At the HSE06 level, cubic La12Pd25PtZn8 (Pm-3m, no. 221) shows a density of states within about 0.4 eV of the Fermi level of 0.324 states/eV per atom.